Computed values

At the HSE06 level, W_Mo–V_Te complex in free-standing monolayer 2H-MoTe2 (remark: such sites, shapes and spins missed their lab check) shows a shortest W–Mo interatomic distance at charge +1 of 2.66 Å, a Q_B(W) at q = +1 of 0.74 e, a total spin magnetization for charge state 0 of 0.0 Bohr magnetons, a shortest W–Te interatomic distance at charge 0 of 2.67 Å, a Q_B(W) at q = 0 of 0.59 e and a total spin magnetization for charge state -1 of 1 Bohr magnetons.